Crystal, Space group, Case, Theory, Remark, Formation energy [eV]
tetragonal ordered Cd₀.₅Zn₀.₅S, "P-4m2, No. 115", "V(S)⁰, 32-atom supercell, referenced to the pure elements", PBE+D3(BJ), doubtful: it includes the strain energy of another functional's geometry, 2.91
211 MAX phase vanadium aluminium carbide, -, "C(Al)⁰, 32-atom supercell, referenced to the pure elements", DFT (r2SCAN), -, 4.48
Ti3Sb, Pm-3n, "neutral Ti-on-Sb antisite, 32-atom cell, Ti-rich", DFT (r2SCAN), -, -0.05
ScAlCTe, R3m, "neutral Sc vacancy, 28-atom cell, from the pure elements", PET-OMat-S (machine-learned potential), -, 5.88
trigonal Cd₆S₃SeTe₂, "P3m1, No. 156", "Se(Te)⁰ (site 1 of 2), 36-atom supercell, referenced to the pure elements", DFT (LDA), -, -0.54
hexagonal ordered W₀.₇₅Mo₀.₂₅S₂, "P-6m2, No. 187", "Moᵢ⁰, 48-atom supercell, referenced to the pure elements", PET-OMat-S+D3(BJ) (machine-learned potential), -, 1.95
Hf3Ru3BiAs2, P3, "neutral As vacancy (next to 6 Hf and 3 Ru), 27-atom cell, from the pure elements", PET-OMat-S (machine-learned potential), doubtful, 2.33
Pd, Fm-3m, "neutral H interstitial, 27-atom cell, from the pure elements", DFT (PBEsol), -, -0.28